Within PBEsol on r2SCAN+rVV10 geometries, a free-standing (101) slab of polar orthorhombic (Pca21) Hf0.5Zr0.5O2 with 8 cation layers (polar axis c, Hf and Zr in alternate planes, with 1 × (F⁻ added on the positive face and O replaced by F on the negative face) per 37 Å² cell) (remark: not checked against measurements) is found to have a surface energy (mean of both faces, relative to the crystal and free HF and H2O at 0 K) of 1.0 J/m2, an energy relative to the bulk monoclinic (P21/c) phase and free HF and H2O at 0 K of 341.8 meV per cation, an energy of the crystal that it was cut from relative to the bulk monoclinic (P21/c) phase of 55.2 meV per cation, an energy change from the bare film (per pair of charges put on the faces, taking up HF and giving off H2O, negative if favorable) of -3.831 eV and a vacuum level at the polarization's positive face minus that at its negative face of -0.50 eV. a free-standing (001) slab of monoclinic (P21/c) ZrO2 with 6 cation layers (with 1 NH3 taken up on each face per 27 Å² cell) was studied in r2SCAN+rVV10 (remark: not checked against measurements), where its surface energy (mean of both faces, relative to the crystal and free NH3 at 0 K) equals 0.9 J/m2, its energy relative to the bulk monoclinic (P21/c) phase and free NH3 at 0 K equals 257.7 meV per cation and its energy change from the bare film (per NH3 taken up, negative if favorable) equals -1.512 eV. Within LDA on r2SCAN+rVV10 geometries, an unsupported 6-cation-layer HfO2 (001) slab cleaved from the antipolar Pbca phase (indexed on a 10.0 × 5.2 × 5.0 Å cell, with 2 H2O taken up on each face per 52 Å² cell) (remark: the same calculation in r2SCAN+rVV10 missed its lab check) is found to have a surface energy (mean of both faces, relative to the crystal and free H2O at 0 K) of 0.8 J/m2 and an energy change from the bare film (per H2O taken up, negative if favorable) of -1.989 eV.